Calculated properties

rhombohedral VInB2O6 [R-3, no. 148] | LDA+U | largest spin moment on one atom: 1.583 μB
orthorhombic Li2MnFeAs2O8 [Pmc21, no. 26] | DFT (PBE) (remark: not the ground state) | largest spin moment on one atom: 4.119 μB | energy of mixing from LiMnAsO4 and LiFeAsO4 in the Pnma structure: 2.358 meV/atom
Na5NiSO2 [P4/mmm] | r2SCAN+rVV10 | largest spin moment on one atom: 0.808 μB
monoclinic VSeO4 [P21/c, no. 14] | DFT (PBE) | largest spin moment on one atom: 1.096 μB